crystal	system	theory	remark	²⁷Al principal hyperfine constant Aii (smallest in magnitude) [MHz]	intermediate-magnitude principal value of the ²⁷Al hyperfine tensor [MHz]	principal ²⁷Al hyperfine coupling of largest magnitude [MHz]
AlN	S incorporated on the N sublattice (S_N), charge 0, spin 1/2, about Cs symmetry, nucleus: Al with 4 N at 1.90 to 1.93 Å, 2.66 Å from the atom with the most spin, mean of 2 alike	hybrid DFT (HSE06)	the isotropic part lacks core polarization	2.95	3.08	31.4
sapphire (Al₂O₃)	Zn incorporated on the Al sublattice complexed with H in an interstitial position (Zn_Al–Hᵢ), charge +1, spin 1/2, about C1 symmetry, nucleus: Al with 6 O at 1.84 to 1.95 Å, 1.93 Å from the atom with the most spin	hybrid DFT (HSE06)	the isotropic part lacks core polarization	-13.1	-15.9	-16.1